Computed values

When Al3InP2AsSb in P1, triclinic is calculated with GW (G0W0@HSE06), the calculated band gap is 2.0 eV.
We ran HSE06 on Li2Ba2ZrSe3S2 in C2/m, monoclinic and found that its calculated band gap is 1.5 eV.
We ran HSE06 on Ag2B in P63/mmc, hexagonal and found that its density of states within about 0.2 eV of the Fermi level is 0.343 states/eV per atom.
We ran PBEsol on Cs3AgF4 in Immm, orthorhombic and found that its static dielectric constant is 9.
We ran PBEsol on Ga3Al2P4Bi in R3m, rhombohedral and found that its volume is 22 Å³ per atom.
We ran r2SCAN0 on Cs2SrPb2Se4 in C2/m, monoclinic and found that its calculated band gap is 2.5 eV.
When RuRh2Al3 in P4/mmm, tetragonal is calculated with HSE06, the elastic constant C33 is 411.3 GPa, the elastic constant C44 is 119.7 GPa, the Poisson's ratio (Hill average) is 0.256, the longitudinal speed of sound in a polycrystal is 6.904 km/s, the transverse speed of sound in a polycrystal is 3.956 km/s and the elastic Debye temperature is 555.3 K.
We ran SCAN on CsRbNaAlH6 in F-43m, cubic (+1% biaxial strain in the (001) plane, other dimensions held) and found that its calculated band gap is 2.7 eV.
We ran HSE06 on Ag2ZnPbTe4 in I-42m, tetragonal (at 2 GPa) and found that its volume is 32 Å³ per atom.
We ran PBEsol on Cd2Zn3S2Se3 in Imm2, orthorhombic (-2.25% uniaxial strain along [010]) (remark: doubtful) and found that its mean electronic relative permittivity is 7.189 and its long-wavelength refractive index (mean over directions) is 2.681.
We ran HSE06 on Ti2MoZr6N3 in C2/m, monoclinic (-3% uniaxial strain along [010], other dimensions held) and found that its density of states within about 0.4 eV of the Fermi level is 0.507 states/eV per atom, its energy relative to the unstrained cell is 9.935 meV/atom and its uniaxial stress, positive in tension is -6.267 GPa.
We ran PBEsol on Ca2SbBr in R-3m, rhombohedral and found that its elastic constant C13 is 18.28 GPa, its elastic constant C33 is 36.59 GPa, its elastic constant C44 is 15.55 GPa, its Poisson's ratio (Hill average) is 0.275, its longitudinal speed of sound in a polycrystal is 3.563 km/s and its transverse speed of sound in a polycrystal is 1.984 km/s.